DFT results

Cr2Te2O9 (Fdd2) by r2SCAN meta-GGA => largest spin moment on one atom 1.230 μB